Relaxed structures from a DFT study of interstitial H in amorphous In-Si oxide (In:Si = 14:1)

They can include metastable forms and reference structures, such as a clean host or a free molecule. Learned potentials proposed many of the starting structures, and made any amorphous part.

A periodic cell (HIn56O92Si4, charge +1), relaxed in HSE06:
153
Lattice="12.5708 0 0 0 12.5708 0 0 0 12.5708" pbc="T T T"
O 11.141 7.818 0.084
O 10.53 0.53 0.169
In 8.694 5.04 0.231
O 12.159 10.407 0.349
O 1.517 0.317 0.387
O 11.005 5.228 0.514
In 5.152 3.406 0.901
O 7.72 1.299 1.021
In 2.623 6.386 1.018
In 12.164 1.092 1.197
Si 10.967 6.699 1.234
O 4.152 10.412 1.156
O 6.423 7.385 1.332
O 3.346 2.258 1.532
O 1.563 4.721 1.457
O 4.588 5.451 1.453
In 3.283 12.387 1.518
O 2.216 8.341 1.648
In 6.755 12.185 1.619
O 9.399 6.82 1.711
In 8.282 8.683 1.818
O 8.591 4.323 2.121
O 12.08 6.958 2.321
In 11.754 10.35 2.34
Si 5.563 6.42 2.355
O 6.95 10.254 2.505
O 6.04 2.773 2.618
O 0.401 2.302 2.663
In 8.139 2.417 2.747
O 9.916 9.61 2.724
O 5.068 12.356 2.811
In 4.936 9.548 2.853
O 11.896 12.334 2.9
In 2.196 3.431 2.967
O 10.105 1.952 3.138
O 4.572 7.439 3.141
Si 1.936 8.649 3.222
O 2.459 12.311 3.363
O 6.42 5.623 3.475
O 0.553 9.43 3.592
In 8.608 5.714 3.659
O 8.126 0.089 3.864
In 11.486 3.296 3.879
O 8.172 7.802 3.91
O 3.106 9.562 3.879
O 3.734 4.48 3.973
O 1.848 7.209 4.022
In 0.827 0.637 4.22
In 12.483 6.335 4.185
In 10.317 0.219 4.45
In 5.65 3.76 4.424
O 0.73 4.431 4.432
O 10.581 5.143 4.424
In 4.001 0.562 4.52
In 7.231 10.906 4.607
O 2.395 2.076 4.729
In 9.926 8.968 4.695
O 7.753 3.194 4.837
In 3.565 6.361 4.844
O 5.618 9.582 4.893
O 10.983 10.776 5.012
O 11.871 1.738 5.232
O 5.331 1.843 5.442
O 11.383 7.646 5.381
In 7.518 1.23 5.683
In 6.906 7.792 5.674
In 0.245 10.022 5.738
O 8.32 9.633 5.832
O 8.233 5.972 5.897
In 3.786 9.835 5.906
O 0.931 11.987 5.931
In 1.923 3.607 6.076
O 4.952 7.167 6.17
O 9.515 0.973 6.294
O 3.746 11.985 6.312
O 6.673 12.001 6.257
O 2.927 5.316 6.533
In 10.315 6.085 6.476
O 1.992 9.067 6.47
O 5.749 4.317 6.59
In 7.872 4.063 6.864
In 11.053 2.136 7.149
O 0.196 3.575 7.3
O 9.973 4.09 7.332
In 1.988 0.299 7.484
In 5.097 2.408 7.489
O 2.852 2.279 7.571
O 7.28 2.052 7.661
O 9.665 7.832 7.656
O 6.938 8.274 7.745
In 4.563 5.752 7.766
O 12.044 6.065 7.814
O 12.27 9.665 7.777
In 5.355 11.724 7.807
In 8.518 9.835 7.938
O 4.274 9.93 8.047
O 12.494 0.889 8.172
O 9.755 11.473 8.254
Si 0.179 4.74 8.427
In 1.987 9.258 8.535
In 11.789 11.483 8.602
In 11.445 7.93 8.797
In 8.501 0.527 8.864
O 4.774 0.809 8.894
O 1.72 4.98 8.888
O 3.476 7.381 8.901
O 1.765 11.351 8.922
O 7.89 4.717 8.964
O 7.039 11.336 9.007
O 4.729 3.929 9.061
In 8.093 6.899 9.055
In 5.314 8.46 9.072
O 10.194 1.974 9.274
In 2.809 3.214 9.537
In 9.882 4.213 9.608
O 5.993 6.497 9.636
O 0.827 7.928 9.687
O 12.017 4.102 9.775
O 10.072 6.453 9.902
O 8.268 8.944 9.883
In 12.185 1.755 10.195
O 1.836 1.521 10.33
In 6.503 3.8 10.274
In 2.283 6.439 10.341
O 7.234 1.808 10.436
O 11.126 9.402 10.469
O 12.147 12.187 10.576
In 5.442 0.798 10.879
O 8.898 12.147 10.86
In 7.375 10.519 11.035
In 1.688 11.902 11
O 5.586 9.076 11.084
O 2.275 4.258 11.34
In 9.573 8.127 11.34
O 2.042 9.812 11.266
O 9.19 3.529 11.481
O 4.543 2.516 11.633
O 8.073 6.7 11.69
In 0.251 8.722 11.728
In 10.593 11.218 11.749
O 3.765 12.232 11.744
In 5.98 6.776 11.802
In 8.864 1.476 11.884
O 3.818 7.103 11.935
O 1.073 6.673 12.047
H 4.464 11.597 12.006
O 0.049 2.573 12.174
O 6.437 4.623 12.169
In 3.755 9.19 12.18
O 6.249 11.873 12.156
In 2.299 2.304 12.304
In 0.276 4.662 12.301
O 8.731 9.725 12.547

A periodic cell (HIn56O92Si4, charge +1), relaxed in r2SCAN:
153
Lattice="12.5708 0 0 0 12.5708 0 0 0 12.5708" pbc="T T T"
O 11.17 7.752 0.015
O 10.476 0.466 0.237
In 8.589 5.119 0.246
O 1.454 0.325 0.273
O 12.261 10.376 0.308
H 7.022 1.66 0.628
O 11.097 5.168 0.634
In 5.058 3.449 0.862
O 7.856 1.302 0.961
In 2.665 6.574 1.035
In 12.152 1.096 1.145
Si 10.983 6.685 1.217
In 3.235 12.273 1.226
O 6.501 7.283 1.326
O 4.145 10.387 1.261
O 3.344 2.261 1.468
O 1.622 4.866 1.51
O 4.562 5.472 1.452
O 9.374 6.768 1.588
O 2.083 8.448 1.72
In 8.309 8.613 1.815
In 6.888 12.063 1.846
O 8.539 4.309 2.119
In 11.839 10.266 2.295
Si 5.571 6.411 2.356
O 11.978 7.107 2.377
O 6.048 2.635 2.524
O 0.451 2.307 2.576
O 7.033 10.083 2.585
O 9.973 9.581 2.656
In 8.189 2.414 2.809
O 11.968 12.283 2.829
In 2.229 3.448 2.902
O 10.17 1.914 3.013
In 4.942 9.615 2.972
O 4.582 7.453 3.124
O 2.605 12.352 3.145
Si 1.916 8.676 3.308
O 5.43 11.924 3.393
O 6.379 5.578 3.496
In 8.587 5.644 3.695
O 0.536 9.448 3.711
O 8.13 0.09 3.782
In 11.53 3.288 3.787
O 8.229 7.713 3.897
O 3.747 4.438 3.989
O 3.096 9.559 3.987
In 0.914 0.616 4.076
O 1.855 7.207 4.063
In 12.489 6.339 4.174
In 10.379 0.185 4.37
In 5.654 3.685 4.381
O 0.749 4.426 4.367
O 10.584 5.094 4.411
In 4.03 0.482 4.501
In 9.953 8.957 4.626
O 2.452 2.039 4.651
In 7.108 10.954 4.702
O 7.761 3.186 4.822
In 3.6 6.349 4.836
O 5.62 9.503 5.032
O 10.954 10.794 5.017
O 11.942 1.721 5.129
O 5.389 1.769 5.431
O 11.366 7.617 5.393
In 7.534 1.205 5.721
In 6.92 7.778 5.662
O 8.332 9.604 5.757
In 0.217 10.052 5.798
O 0.997 12.001 5.799
O 8.213 5.925 5.916
In 1.947 3.609 5.986
In 3.764 9.755 6.008
O 9.552 1.016 6.163
O 4.946 7.173 6.205
O 3.753 11.953 6.314
O 2.91 5.33 6.527
In 10.309 6.037 6.454
O 6.866 11.947 6.541
O 5.718 4.29 6.554
O 1.931 9.072 6.594
In 7.831 4.055 6.912
In 11.075 2.167 7.012
O 0.209 3.578 7.222
In 1.927 0.333 7.415
O 9.952 4.022 7.354
O 2.805 2.302 7.479
In 5.054 2.416 7.463
O 7.259 2.05 7.695
O 9.636 7.751 7.656
O 6.962 8.297 7.733
O 12.028 9.682 7.733
In 4.55 5.76 7.784
O 12.032 6.035 7.769
In 8.668 9.706 7.835
In 5.261 11.797 7.866
O 12.362 0.897 8.117
O 4.231 9.97 8.148
O 9.585 11.517 8.21
Si 0.187 4.72 8.38
In 11.649 11.484 8.639
In 2.029 9.258 8.671
In 11.447 7.885 8.771
O 1.608 11.372 8.801
In 8.316 0.492 8.933
O 4.594 0.915 8.893
O 1.715 4.977 8.881
O 3.467 7.416 8.907
O 7.844 4.684 9.006
O 4.712 3.95 9.052
In 8.053 6.875 9.123
In 5.345 8.485 9.055
In 2.804 3.202 9.474
O 6.612 11.683 9.48
O 10.056 1.929 9.555
In 9.863 4.218 9.638
O 5.936 6.507 9.598
O 12.001 4.047 9.697
O 0.784 7.849 9.661
O 8.287 9.029 9.841
O 10.088 6.438 9.911
In 12.159 1.791 10.148
O 1.78 1.538 10.224
In 6.439 3.683 10.313
In 2.329 6.438 10.363
O 11.141 9.425 10.441
O 7.197 1.74 10.545
O 12.104 12.218 10.575
In 5.396 0.514 10.879
In 1.674 11.917 10.867
O 8.931 12.084 10.86
O 2.06 9.759 11.023
O 5.714 9.105 11.064
In 7.403 10.549 11.15
O 2.342 4.256 11.338
In 9.585 8.14 11.303
O 9.155 3.622 11.533
O 4.587 2.381 11.607
O 8.006 6.739 11.564
O 3.692 11.947 11.624
In 9.078 1.522 11.673
In 0.29 8.69 11.687
In 5.903 6.824 11.796
In 10.609 11.167 11.785
O 3.822 7.324 11.946
In 3.91 9.624 11.97
O 0.048 2.596 12.149
O 1.113 6.686 12.059
In 2.311 2.262 12.214
O 6.382 4.64 12.168
In 0.359 4.675 12.374
O 6.335 11.884 12.446
O 8.808 9.708 12.567

A periodic cell (HIn56O92Si4, charge +1), relaxed in HSE06:
153
Lattice="12.5708 0 0 0 12.5708 0 0 0 12.5708" pbc="T T T"
O 8.79 9.675 0
O 10.53 0.494 0.203
O 1.479 0.32 0.252
In 8.559 5.125 0.252
O 12.225 10.354 0.326
H 7.031 1.634 0.648
O 11.133 5.159 0.644
In 5.05 3.463 0.874
O 7.861 1.284 0.987
In 2.681 6.591 1.008
In 12.196 1.104 1.126
Si 10.987 6.676 1.204
O 4.126 10.315 1.246
In 3.194 12.161 1.209
O 6.498 7.276 1.329
O 3.309 2.385 1.465
O 1.611 4.933 1.536
O 4.559 5.487 1.457
O 9.375 6.767 1.553
O 2.072 8.413 1.759
In 8.312 8.605 1.824
In 6.89 12.044 1.863
O 8.54 4.322 2.124
In 11.825 10.278 2.317
Si 5.573 6.409 2.364
O 11.948 7.117 2.383
O 6.049 2.656 2.526
O 0.439 2.333 2.566
O 7.025 10.065 2.594
O 9.972 9.571 2.668
In 8.174 2.435 2.813
O 11.984 12.301 2.816
In 2.216 3.496 2.904
O 10.137 1.922 3.043
In 4.945 9.592 2.972
O 4.596 7.449 3.147
O 2.619 12.416 3.114
Si 1.91 8.67 3.335
O 5.415 11.909 3.38
O 6.386 5.565 3.489
In 8.59 5.642 3.705
O 0.536 9.461 3.72
O 8.117 0.055 3.798
In 11.521 3.29 3.775
O 8.237 7.699 3.907
O 3.751 4.451 4.01
O 3.094 9.577 3.975
In 0.92 0.65 4.06
O 1.848 7.229 4.134
In 12.48 6.34 4.16
In 10.372 0.197 4.356
In 5.652 3.685 4.393
O 0.742 4.438 4.368
O 10.578 5.077 4.409
In 4.041 0.506 4.482
O 2.449 2.06 4.645
In 9.952 8.959 4.633
In 7.091 10.937 4.708
O 7.746 3.161 4.833
In 3.603 6.35 4.859
O 5.602 9.492 5.041
O 10.959 10.805 4.986
O 11.94 1.729 5.108
O 5.387 1.771 5.433
O 11.333 7.588 5.375
In 7.543 1.187 5.731
In 6.929 7.771 5.668
O 8.332 9.6 5.76
In 0.216 10.105 5.797
O 1.011 12.037 5.78
O 8.224 5.903 5.924
In 1.957 3.619 5.981
In 3.744 9.843 5.983
O 9.566 1.016 6.147
O 5.002 7.096 6.202
O 3.763 11.992 6.305
O 2.942 5.31 6.549
In 10.301 6.029 6.455
O 6.835 11.945 6.522
O 5.736 4.252 6.579
O 1.931 9.143 6.591
In 7.84 4.032 6.919
In 11.085 2.173 6.98
O 0.211 3.588 7.194
In 1.93 0.344 7.404
O 9.95 3.999 7.363
O 2.801 2.299 7.483
In 5.061 2.397 7.471
O 7.273 2.022 7.701
O 9.65 7.759 7.657
O 6.979 8.281 7.736
O 12.003 9.728 7.719
In 4.59 5.731 7.787
O 12.005 6.032 7.776
In 8.671 9.689 7.841
In 5.273 11.797 7.877
O 12.335 0.904 8.115
O 4.261 9.968 8.112
O 9.546 11.517 8.231
Si 0.158 4.711 8.366
In 11.603 11.513 8.625
In 2.047 9.275 8.658
In 11.443 7.905 8.762
O 1.671 11.388 8.787
O 4.623 0.907 8.897
O 1.675 4.98 8.886
O 3.466 7.425 8.902
In 8.306 0.494 8.983
O 7.841 4.669 9.011
In 5.348 8.473 9.027
O 4.708 3.927 9.067
In 8.053 6.869 9.134
In 2.777 3.223 9.457
O 6.615 11.691 9.502
O 10.046 1.91 9.633
O 5.934 6.504 9.581
O 0.781 7.886 9.629
O 11.972 4.01 9.659
In 9.85 4.209 9.656
O 8.292 9.022 9.844
O 10.065 6.435 9.9
O 1.784 1.548 10.217
In 12.158 1.785 10.16
In 6.44 3.672 10.32
In 2.308 6.454 10.329
O 11.131 9.413 10.447
O 12.126 12.2 10.549
O 7.199 1.74 10.57
In 1.7 11.927 10.832
In 5.407 0.502 10.898
O 8.933 12.074 10.9
O 5.708 9.107 11.024
O 2.052 9.767 11.03
In 7.409 10.537 11.159
O 2.348 4.257 11.327
In 9.58 8.13 11.309
O 9.135 3.634 11.551
O 7.992 6.733 11.559
O 3.7 11.922 11.627
In 9.085 1.531 11.696
O 4.598 2.338 11.651
In 0.277 8.697 11.672
In 5.902 6.821 11.787
In 10.628 11.178 11.778
O 3.837 7.329 11.935
In 3.917 9.605 11.933
O 1.131 6.697 12.027
O 0.087 2.604 12.142
In 2.351 2.257 12.2
O 6.356 4.641 12.157
In 0.397 4.677 12.405
O 6.343 11.866 12.464
O 11.182 7.72 12.556

A periodic cell (HIn56O92Si4, charge +1), relaxed in r2SCAN:
153
Lattice="12.5708 0 0 0 12.5708 0 0 0 12.5708" pbc="T T T"
O 11.144 7.829 0.085
In 8.663 5.045 0.213
O 1.341 0.38 0.333
O 10.4 0.466 0.255
O 12.23 10.417 0.326
O 10.997 5.228 0.53
In 5.188 3.31 0.883
O 7.635 1.379 0.994
In 2.665 6.503 1.022
In 12.02 1.179 1.213
Si 10.962 6.708 1.234
In 3.122 12.399 1.286
O 4.616 5.368 1.382
O 6.327 7.44 1.429
O 4.236 10.511 1.374
O 3.339 2.186 1.504
O 1.602 4.796 1.471
In 6.99 12.117 1.622
O 9.385 6.807 1.701
O 2.151 8.423 1.68
In 8.316 8.661 1.802
O 8.555 4.322 2.112
O 12.054 7.007 2.336
In 11.792 10.326 2.308
Si 5.523 6.319 2.353
O 6.976 10.185 2.485
O 0.439 2.313 2.64
O 6.004 2.718 2.668
O 9.933 9.635 2.709
In 8.149 2.411 2.753
In 5.004 9.244 2.816
H 4.82 11.624 2.797
In 2.224 3.451 2.936
O 11.929 12.324 2.875
O 10.169 1.952 3.023
O 4.416 7.249 3.114
O 5.421 12.288 3.173
Si 1.934 8.681 3.26
O 2.623 12.343 3.25
O 6.412 5.603 3.495
O 0.576 9.501 3.64
In 8.609 5.702 3.662
O 8.17 0.078 3.775
In 11.514 3.3 3.87
O 8.192 7.79 3.898
O 3.171 9.516 3.901
O 3.724 4.464 4.004
In 0.881 0.611 4.13
O 1.808 7.239 4.063
In 12.475 6.342 4.19
In 10.354 0.206 4.418
O 0.75 4.437 4.43
O 10.586 5.141 4.422
In 5.649 3.761 4.454
In 3.991 0.595 4.598
In 7.19 10.91 4.567
O 2.398 2.059 4.713
In 9.928 8.988 4.69
O 7.779 3.198 4.827
In 3.494 6.343 4.901
O 5.654 9.484 4.853
O 10.98 10.792 5.038
O 11.909 1.726 5.202
O 11.39 7.669 5.394
O 5.351 1.854 5.487
In 7.52 1.226 5.667
In 6.913 7.779 5.673
O 8.304 9.641 5.811
In 0.247 10.015 5.761
O 0.991 11.982 5.84
O 8.219 5.968 5.893
In 3.823 9.741 5.924
In 1.917 3.59 6.073
O 9.519 1 6.227
O 4.907 7.211 6.185
O 6.684 11.993 6.243
O 3.749 11.95 6.314
In 10.314 6.096 6.473
O 1.991 9.043 6.502
O 5.75 4.334 6.604
O 2.916 5.295 6.59
In 7.87 4.062 6.876
In 11.054 2.146 7.115
O 0.202 3.584 7.319
O 9.973 4.098 7.322
In 1.965 0.308 7.449
In 5.099 2.404 7.54
O 2.86 2.28 7.557
O 7.281 2.044 7.666
O 9.647 7.815 7.657
O 6.929 8.274 7.737
In 4.578 5.768 7.802
O 12.043 6.075 7.81
O 12.24 9.655 7.776
In 5.343 11.736 7.803
In 8.515 9.842 7.911
O 12.476 0.893 8.134
O 4.251 9.946 8.072
O 9.741 11.501 8.191
Si 0.191 4.764 8.441
In 1.989 9.26 8.581
In 11.765 11.481 8.614
In 11.438 7.932 8.799
In 8.467 0.523 8.857
O 4.721 0.782 8.934
O 1.725 5.014 8.921
O 3.474 7.404 8.896
O 1.672 11.367 8.87
O 7.858 4.7 8.977
O 7.032 11.317 8.981
O 4.736 3.934 9.083
In 8.068 6.892 9.062
In 5.318 8.485 9.078
O 10.164 1.992 9.252
In 2.805 3.238 9.536
In 9.87 4.215 9.601
O 5.968 6.518 9.646
O 0.807 7.895 9.694
O 12.011 4.126 9.784
O 10.042 6.437 9.934
O 8.297 8.943 9.865
In 12.155 1.8 10.167
O 1.779 1.573 10.302
In 6.508 3.692 10.303
O 7.151 1.684 10.443
In 2.334 6.491 10.388
O 11.14 9.421 10.463
O 12.092 12.236 10.579
O 8.925 12.133 10.811
In 1.64 11.934 10.944
In 5.309 0.616 10.971
In 7.42 10.533 11.013
O 5.667 9.163 11.054
O 2.065 9.8 11.154
In 9.579 8.128 11.334
O 2.297 4.288 11.363
O 9.121 3.515 11.456
O 4.52 2.446 11.619
In 0.296 8.723 11.731
O 3.638 12.023 11.746
In 5.905 6.784 11.83
O 8.011 6.766 11.756
In 10.596 11.196 11.767
In 8.81 1.451 11.854
O 3.835 7.316 11.972
O 1.085 6.702 12.075
In 3.924 9.709 12.064
O 12.538 2.629 12.178
O 6.444 4.598 12.168
O 6.329 11.832 12.233
In 2.228 2.336 12.294
In 0.289 4.713 12.311
O 8.789 9.765 12.552

A periodic cell (HIn56O92Si4, charge +1), relaxed in HSE06:
153
Lattice="12.5708 0 0 0 12.5708 0 0 0 12.5708" pbc="T T T"
O 11.149 7.818 0.084
O 10.469 0.517 0.183
In 8.686 5.029 0.219
O 1.355 0.388 0.315
O 12.18 10.405 0.344
O 11.005 5.233 0.517
In 5.162 3.342 0.883
O 7.718 1.314 1.047
In 2.681 6.513 0.981
In 12.066 1.179 1.191
Si 10.975 6.704 1.238
In 3.117 12.407 1.281
O 1.638 4.808 1.443
O 4.633 5.405 1.364
O 6.324 7.465 1.448
O 4.227 10.507 1.375
O 3.316 2.215 1.49
In 6.966 12.1 1.632
O 9.42 6.819 1.748
O 2.161 8.385 1.709
In 8.323 8.661 1.812
O 8.58 4.329 2.117
O 12.092 6.965 2.321
In 11.78 10.344 2.33
Si 5.534 6.333 2.364
O 6.971 10.184 2.503
O 0.418 2.332 2.635
O 6.018 2.739 2.633
O 9.94 9.619 2.725
In 8.147 2.429 2.759
In 5 9.246 2.821
H 4.797 11.63 2.785
In 2.211 3.466 2.927
O 11.93 12.342 2.868
O 10.14 1.955 3.079
O 4.438 7.255 3.141
O 5.391 12.301 3.148
O 2.616 12.381 3.237
Si 1.932 8.665 3.278
O 6.428 5.587 3.476
O 0.573 9.494 3.637
In 8.624 5.721 3.655
O 8.167 0.041 3.828
In 11.502 3.298 3.88
O 8.185 7.793 3.919
O 3.165 9.524 3.895
O 3.745 4.464 3.961
In 0.872 0.637 4.122
O 1.804 7.248 4.115
In 12.466 6.342 4.19
In 10.342 0.218 4.423
In 5.651 3.744 4.442
O 0.744 4.442 4.417
O 10.584 5.13 4.427
In 3.976 0.604 4.598
In 7.185 10.889 4.592
O 2.387 2.076 4.702
In 9.922 8.995 4.703
O 7.754 3.161 4.835
In 3.501 6.318 4.887
O 5.639 9.478 4.864
O 10.987 10.799 5.02
O 11.91 1.737 5.209
O 11.35 7.642 5.379
O 5.337 1.847 5.48
In 7.521 1.198 5.678
In 6.912 7.764 5.682
In 0.251 10.061 5.749
O 8.307 9.637 5.832
O 1.005 12.009 5.825
O 8.223 5.951 5.897
In 3.808 9.803 5.902
In 1.888 3.58 6.067
O 9.526 0.999 6.231
O 4.945 7.124 6.163
O 6.648 11.985 6.243
O 3.747 11.965 6.316
In 10.298 6.09 6.48
O 1.988 9.096 6.487
O 5.755 4.294 6.605
O 2.924 5.254 6.562
In 7.867 4.042 6.87
In 11.043 2.143 7.121
O 0.182 3.594 7.302
O 9.96 4.09 7.327
In 1.953 0.313 7.45
In 5.101 2.383 7.534
O 2.849 2.27 7.552
O 7.281 2.02 7.666
O 9.658 7.822 7.672
O 6.931 8.254 7.744
In 4.575 5.73 7.769
O 12.012 6.08 7.827
O 12.242 9.695 7.768
In 5.343 11.716 7.819
In 8.503 9.831 7.932
O 4.263 9.917 8.046
O 12.467 0.887 8.132
O 9.718 11.494 8.211
Si 0.159 4.761 8.434
In 1.981 9.294 8.544
In 11.734 11.502 8.602
In 11.442 7.954 8.795
In 8.457 0.517 8.882
O 4.751 0.773 8.935
O 1.69 5.019 8.908
O 3.511 7.341 8.873
O 1.729 11.38 8.874
O 7.848 4.683 8.972
O 7.04 11.316 8.986
O 4.726 3.919 9.074
In 8.072 6.889 9.059
In 5.316 8.456 9.08
O 10.167 1.976 9.257
In 2.777 3.256 9.503
In 9.851 4.201 9.602
O 6.015 6.532 9.699
O 0.835 7.94 9.662
O 11.983 4.106 9.761
O 10.002 6.426 9.941
O 8.292 8.935 9.88
In 12.149 1.792 10.178
O 1.776 1.587 10.287
In 6.497 3.693 10.295
In 2.329 6.502 10.354
O 7.153 1.695 10.463
O 11.137 9.392 10.469
O 12.109 12.218 10.557
O 8.922 12.129 10.835
In 1.658 11.944 10.932
In 5.313 0.625 10.977
O 5.636 9.221 11.014
In 7.415 10.53 11.022
O 2.045 9.829 11.217
O 2.302 4.294 11.332
In 9.571 8.118 11.347
O 9.13 3.506 11.465
O 4.527 2.438 11.641
In 0.285 8.736 11.73
In 10.602 11.208 11.762
O 3.642 12.043 11.756
In 8.809 1.449 11.871
In 5.919 6.756 11.854
O 8.023 6.773 11.855
O 1.094 6.71 12.036
O 3.856 7.323 11.954
In 3.926 9.728 12.059
O 0.004 2.646 12.166
O 6.442 4.585 12.156
O 6.339 11.848 12.234
In 2.251 2.348 12.264
In 0.308 4.722 12.326
O 8.779 9.753 12.557

A periodic cell (HIn56O92Si4, charge -1), relaxed in r2SCAN:
153
Lattice="12.5708 0 0 0 12.5708 0 0 0 12.5708" pbc="T T T"
O 10.458 0.498 0.182
In 8.24 5.192 0.324
O 1.434 0.284 0.402
O 12.186 10.357 0.368
In 5.094 3.218 0.844
O 7.664 1.443 0.909
O 11.189 5.149 0.967
In 2.726 6.561 1.086
In 12.045 1.135 1.242
O 6.562 6.507 1.207
Si 10.9 6.713 1.275
H 6.338 8.716 1.327
O 4.005 10.308 1.265
O 9.264 6.895 1.366
In 3.243 12.263 1.441
O 3.282 2.256 1.579
O 4.389 5.107 1.602
In 6.759 12.298 1.564
O 1.507 5.019 1.719
O 1.931 8.409 1.673
In 8.22 8.786 1.795
O 8.559 4.367 2.173
Si 5.491 6.08 2.326
In 11.783 10.294 2.358
O 11.649 7.352 2.542
O 0.454 2.338 2.622
O 6.053 2.8 2.632
O 7.072 10.52 2.598
In 8.168 2.409 2.718
In 5.106 9.393 2.726
O 9.856 9.723 2.714
O 5.027 12.543 2.657
O 4.497 7.284 2.846
In 2.226 3.508 2.949
O 11.893 12.317 2.903
O 10.19 1.974 2.961
Si 1.93 8.706 3.251
O 2.446 12.229 3.342
O 6.264 5.595 3.683
O 0.614 9.557 3.705
In 11.508 3.362 3.764
In 8.507 5.622 3.784
O 8.2 7.738 3.835
O 3.243 9.446 3.847
O 8.187 0.267 3.887
O 1.833 7.248 4.045
In 12.482 6.361 4.113
In 0.854 0.647 4.178
O 3.643 4.415 4.238
In 10.354 0.245 4.437
In 4.01 0.568 4.424
O 0.719 4.462 4.44
O 10.564 5.155 4.444
In 5.621 3.7 4.479
In 9.987 8.909 4.62
In 7.334 10.963 4.606
O 2.411 2.05 4.728
O 7.801 3.272 4.848
O 5.706 9.561 4.816
In 3.564 6.414 4.862
O 10.964 10.778 5.029
O 11.865 1.781 5.136
O 11.441 7.655 5.432
O 5.367 1.794 5.468
In 6.931 7.827 5.64
In 7.565 1.289 5.709
O 8.385 9.595 5.781
In 0.236 10.054 5.795
O 8.236 5.998 5.947
In 3.83 9.795 5.856
In 2.036 3.678 6.031
O 0.868 12.065 5.964
O 4.937 7.265 6.168
O 3.784 11.981 6.225
O 9.563 1.038 6.323
O 6.81 12.004 6.283
In 10.374 6.077 6.5
O 2.004 9.115 6.491
O 5.731 4.314 6.622
O 2.883 5.458 6.622
In 7.876 4.089 6.904
In 11.13 2.233 7.056
O 0.285 3.616 7.256
In 2.031 0.362 7.447
O 9.996 4.068 7.372
In 5.083 2.394 7.529
O 2.87 2.334 7.58
O 7.277 2.077 7.7
O 9.676 7.782 7.675
O 6.98 8.32 7.709
In 5.381 11.737 7.739
In 4.575 5.762 7.809
O 12.087 6.054 7.843
O 12.247 9.654 7.81
In 8.585 9.828 7.896
O 4.263 9.985 8
O 12.397 0.991 8.192
O 9.781 11.499 8.198
Si 0.235 4.728 8.442
In 1.965 9.261 8.588
In 11.821 11.527 8.588
In 11.442 7.916 8.846
O 1.661 11.408 8.832
In 8.486 0.495 8.879
O 4.69 0.748 8.87
O 3.424 7.482 8.905
O 7.898 4.731 8.961
O 1.757 4.952 8.998
In 5.309 8.499 8.954
O 7.039 11.319 8.975
O 4.763 3.885 9.113
In 8.076 6.911 9.093
O 5.888 6.494 9.462
O 10.031 1.988 9.644
In 2.864 3.197 9.664
O 12.007 4.038 9.724
In 9.88 4.258 9.721
O 0.795 7.858 9.701
O 8.386 8.958 9.845
O 10.111 6.428 9.949
In 12.131 1.794 10.236
O 1.754 1.536 10.309
In 6.613 3.647 10.251
O 7.126 1.63 10.438
In 2.324 6.494 10.391
O 11.158 9.38 10.509
O 12.121 12.199 10.588
O 8.917 12.106 10.831
In 5.293 0.54 10.904
O 5.692 9.099 10.94
In 1.658 11.908 10.95
In 7.455 10.501 10.996
O 2.056 9.758 11.054
O 7.904 6.724 11.411
In 9.597 8.065 11.384
O 8.9 3.694 11.537
O 2.303 4.215 11.508
O 4.381 2.273 11.632
O 3.658 11.933 11.639
In 5.833 6.756 11.687
In 8.894 1.525 11.774
In 0.327 8.694 11.766
In 10.596 11.169 11.761
In 3.966 9.736 11.909
O 6.197 4.54 12.048
O 3.837 7.277 11.967
O 1.159 6.673 12.101
O 12.555 2.618 12.238
O 6.28 11.748 12.183
In 2.216 2.204 12.345
In 0.369 4.707 12.52
O 11.257 7.612 12.546
O 8.85 9.737 12.513
